{"compound": "Ta₃Mo₂", "space_group": "I4/mmm", "method": "PET-MAD-S 1.6 (machine-learned potential)", "c44 [GPa]": 72.59, "VRH Poisson's ratio": 0.304, "polycrystalline longitudinal sound velocity [km/s]": 4.436, "polycrystalline transverse sound velocity [km/s]": 2.355, "Debye characteristic temperature from elastic data [K]": 304.2}
{"compound": "Ti2Co2Al", "space_group": "P4/mbm", "method": "EAM (force field)", "remark": "doubtful: it relaxed to a cell whose proportions differ from the given one's by over 8%", "c44 [GPa]": 53.67, "VRH Poisson's ratio": 0.389, "polycrystalline longitudinal sound velocity [km/s]": 5.101, "polycrystalline transverse sound velocity [km/s]": 2.176, "Debye characteristic temperature from elastic data [K]": 293.9}
{"compound": "Ge₂SeTe", "space_group": "R3m", "method": "MACE-MPA-0 (machine-learned potential)", "c44 [GPa]": 9.45, "VRH Poisson's ratio": 0.318, "polycrystalline longitudinal sound velocity [km/s]": 2.875, "polycrystalline transverse sound velocity [km/s]": 1.486, "Debye characteristic temperature from elastic data [K]": 167.6}
{"compound": "CaPt₃Si", "space_group": "I4mm", "method": "SevenNet-l3i5 (machine-learned potential)", "c44 [GPa]": 38.45, "VRH Poisson's ratio": 0.372, "polycrystalline longitudinal sound velocity [km/s]": 3.939, "polycrystalline transverse sound velocity [km/s]": 1.779, "Debye characteristic temperature from elastic data [K]": 227.8}
{"compound": "ScNi2Cu4", "space_group": "I4/mmm", "method": "PET-OMat-S (machine-learned potential)", "c44 [GPa]": 40.72, "VRH Poisson's ratio": 0.347, "polycrystalline longitudinal sound velocity [km/s]": 5.114, "polycrystalline transverse sound velocity [km/s]": 2.474, "Debye characteristic temperature from elastic data [K]": 353.1}
{"compound": "Nb₄AlC₂P", "space_group": "P6̄m2", "method": "SevenNet-0 (machine-learned potential)", "c44 [GPa]": 69.62, "VRH Poisson's ratio": 0.334, "polycrystalline longitudinal sound velocity [km/s]": 6.161, "polycrystalline transverse sound velocity [km/s]": 3.074, "Debye characteristic temperature from elastic data [K]": 422.6}
{"compound": "LiGaPb₂O₆", "space_group": "P3̄1m", "method": "PBEsol", "c44 [GPa]": 54.93, "VRH Poisson's ratio": 0.303, "polycrystalline longitudinal sound velocity [km/s]": 5.143, "polycrystalline transverse sound velocity [km/s]": 2.736, "Debye characteristic temperature from elastic data [K]": 400.0}
{"compound": "La₄SnSe₃", "space_group": "I4/mmm", "method": "PET-MAD-S 1.6 (machine-learned potential)", "c44 [GPa]": 15.35, "VRH Poisson's ratio": 0.307, "polycrystalline longitudinal sound velocity [km/s]": 3.991, "polycrystalline transverse sound velocity [km/s]": 2.107, "Debye characteristic temperature from elastic data [K]": 224.6}